| Formula | Symmetry | System | Functional | Remark | Substitution energy E_sub [eV] |
|---|---|---|---|---|---|
| TiSnSe4 | P-3m1 | Sb substituting for Sn, 1 in 6 | SG4 | doubtful: it includes the strain energy of another functional's geometry | 0.70 |